Simulation summary

At the ωB97M-V//ωB97X-D3(BJ) level, the gas-phase dissociation GaH2(SMe)⁺ → GaH(SMe)⁺ + H (remark: not checked against measurements) shows a dissociation energy (T = 0 K) of 1.35 eV.
According to ωB97M-V//ωB97X-D3(BJ), the gas-phase dissociation GeMe3(StBu)⁺ → GeMe2(StBu) + CH3⁺ (remark: not checked against measurements) has a dissociation energy (T = 0 K) of 5.07 eV.
At the ωB97M-V//ωB97X-D3(BJ) level, the gas-phase dissociation SiH3(nPr)⁺ → SiH2(nPr)⁺ + H (remark: not checked against measurements) shows a dissociation energy (T = 0 K) of 1.11 eV.
At the ωB97M-V//ωB97X-D3(BJ) level, the gas-phase dissociation Cu(acac)(PF3)⁻ → Cu(acac) + PF3⁻ (acac: acetylacetonato) (remark: not checked against measurements) shows a dissociation energy (T = 0 K) of 1.94 eV.
At the ωB97M-V//ωB97X-D3(BJ) level, the gas-phase dissociation GaH(NMe2)2⁻ → GaH(NMe2) + NMe2⁻ (remark: not checked against measurements; the ion is at best metastable) shows a dissociation energy (T = 0 K) of 2.68 eV.
At the ωB97M-V//ωB97X-D3(BJ) level, the gas-phase dissociation InMe(NiPr2)⁺ → In(NiPr2)⁺ + CH3 (remark: not checked against measurements) shows a dissociation energy (T = 0 K) of 1.92 eV.
According to ωB97M-V//ωB97X-D3(BJ), the gas-phase dissociation CF2ClCF2Cl⁺ (much stretched) → CF2ClCF2⁺ + Cl (parent molecule: 1,2-dichlorotetrafluoroethane) (remark: not checked against measurements; DFT may falsely share the charge between the ion's pieces) has a dissociation energy (T = 0 K) of 1.03 eV.
According to ωB97M-V//ωB97X-D3(BJ), GaHI<sub>2</sub>⁻(g) → GaHI⁻(g) + I(g) (remark: not checked against measurements) has a dissociation energy (T = 0 K) of 2.31 eV.
According to ωB97M-V//ωB97X-D3(BJ), the gas-phase dissociation SiH2=NH⁻ → SiH2N⁻ + H (parent molecule: silanimine) (remark: not checked against measurements) has a dissociation energy (T = 0 K) of 3.34 eV.
At the ωB97M-V//ωB97X-D3(BJ) level, Rh(CO)<sub>2</sub>(NO)⁺ → NO⁺ + Rh(CO)<sub>2</sub> (gas phase) (remark: not checked against measurements; unsure, as CCSD(T) disagrees) shows a dissociation energy (T = 0 K) of 3.02 eV.
At the ωB97M-V//ωB97X-D3(BJ) level, the gas-phase dissociation InMe(NEt2)⁻ → InMe + NEt2⁻ (remark: not checked against measurements) shows a dissociation energy (T = 0 K) of 1.97 eV.
At the ωB97M-V//ωB97X-D3(BJ) level, loss of O⁻ from gaseous PO(OH)<sub>2</sub>⁻ to give P(OH)<sub>2</sub> (remark: not checked against measurements) shows a dissociation energy (T = 0 K) of 6.33 eV.
At the ωB97M-V//ωB97X-D3(BJ) level, the gas-phase dissociation SiMe3(acac)⁺ (in loosely held pieces) → SiMe2(acac) + CH3⁺ (acac: acetylacetonato) (remark: not checked against measurements) shows a dissociation energy (T = 0 K) of 4.41 eV.
At the ωB97M-V//ωB97X-D3(BJ) level, the gas-phase dissociation SnMeBr⁺ → SnBr⁺ + CH3 (remark: not checked against measurements) shows a dissociation energy (T = 0 K) of 1.00 eV.
At the ωB97M-V//ωB97X-D3(BJ) level, GaH<sub>3</sub>(AsH<sub>3</sub>)⁺ → AsH<sub>3</sub>⁺ + GaH<sub>3</sub> (gas phase) (remark: not checked against measurements) shows a dissociation energy (T = 0 K) of 0.83 eV.
At the ωB97M-V//ωB97X-D3(BJ) level, HNiPr<sub>2</sub>⁺ → CH<sub>3</sub>⁺ + CH<sub>3</sub>CHNHCH(CH<sub>3</sub>)<sub>2</sub> (gas phase) (parent molecule: diisopropylamine) (remark: not checked against measurements) shows a dissociation energy (T = 0 K) of 5.40 eV.
According to ωB97M-V//ωB97X-D3(BJ), the gas-phase dissociation YCl3(SMe2)⁻ (in loosely held pieces) → YCl3⁻ + Me2S (remark: not checked against measurements) has a dissociation energy (T = 0 K) of 1.09 eV.
At the ωB97M-V//ωB97X-D3(BJ) level, the gas-phase dissociation HfF4(PH3)⁺ (in loosely held pieces) → HfF3(PH3)⁺ + F (remark: not checked against measurements) shows a dissociation energy (T = 0 K) of 3.25 eV.
At the ωB97M-V//ωB97X-D3(BJ) level, the gas-phase dissociation RhF(OH)⁻ → Rh(OH) + F⁻ (remark: not checked against measurements) shows a dissociation energy (T = 0 K) of 3.18 eV.
According to ωB97M-V//ωB97X-D3(BJ), the gas-phase dissociation MoCpMe2⁻ → MoCpMe⁻ + CH3 (remark: not checked against measurements; a ground state's spin is unsure) has a dissociation energy (T = 0 K) of 2.71 eV.
According to ωB97M-V//ωB97X-D3(BJ), the gas-phase dissociation Ru(EtCp)(CO)⁺ → Ru(EtCp)⁺ + CO (remark: not checked against measurements) has a dissociation energy (T = 0 K) of 1.53 eV.
According to ωB97M-V//ωB97X-D3(BJ), the unimolecular decomposition of the free ICl<sub>2</sub> cation to Cl + ICl⁺ (remark: not checked against measurements) has a dissociation energy (T = 0 K) of 1.87 eV.
According to ωB97M-V//ωB97X-D3(BJ), the unimolecular decomposition of the free IrBr<sub>3</sub> cation to Br + IrBr<sub>2</sub>⁺ (remark: not checked against measurements; a ground state's spin is unsure) has a dissociation energy (T = 0 K) of 2.30 eV.
According to ωB97M-V//ωB97X-D3(BJ), SiHFBr<sub>2</sub>⁺ → H⁺ + SiFBr<sub>2</sub> in the gas phase (remark: not checked against measurements) has a dissociation energy (T = 0 K) of 6.78 eV.
According to ωB97M-V//ωB97X-D3(BJ), VOBr<sub>2</sub>⁻(g) → VOBr⁻(g) + Br(g) (remark: not checked against measurements; unsure, as CCSD(T) disagrees) has a dissociation energy (T = 0 K) of 4.53 eV.
According to ωB97M-V//ωB97X-D3(BJ), the gas-phase dissociation AlMe3(thf)⁺ → AlMe3 + THF⁺ (thf: tetrahydrofuran) (remark: not checked against measurements) has a dissociation energy (T = 0 K) of 2.53 eV.
According to ωB97M-V//ωB97X-D3(BJ), MoO<sub>2</sub>S⁺ → S⁺ + MoO<sub>2</sub> in the gas phase (remark: not checked against measurements) has a dissociation energy (T = 0 K) of 4.88 eV.
According to ωB97M-V//ωB97X-D3(BJ), the gas-phase dissociation SnF4(OH2)⁺ (in loosely held pieces) → SnF4 + H2O⁺ (remark: not checked against measurements; DFT may falsely share the charge between the ion's pieces) has a dissociation energy (T = 0 K) of 1.20 eV.
At the ωB97M-V//ωB97X-D3(BJ) level, the gas-phase dissociation Htriaz⁺ (rearranged) → CH3CHNNNHCH(CH3)2 + CH3⁺ (parent molecule: 1,3-diisopropyltriazene) (remark: not checked against measurements; the ion is at best metastable) shows a dissociation energy (T = 0 K) of 5.29 eV.
At the ωB97M-V//ωB97X-D3(BJ) level, Pd(PF<sub>3</sub>)<sub>3</sub>⁻(g) → Pd(PF<sub>3</sub>)<sub>2</sub>⁻(g) + PF<sub>3</sub>(g) (remark: not checked against measurements) shows a dissociation energy (T = 0 K) of 1.58 eV.
According to ωB97M-V//ωB97X-D3(BJ), the gas-phase dissociation Fe(allyl)⁺ → Fe⁺ + allyl (remark: not checked against measurements; a ground state's spin is unsure; spin-contaminated) has a dissociation energy (T = 0 K) of 2.79 eV.
According to ωB97M-V//ωB97X-D3(BJ), the gas-phase dissociation SiH2(OMe)⁻ → SiH2⁻ + OCH3 (remark: not checked against measurements) has a dissociation energy (T = 0 K) of 3.96 eV.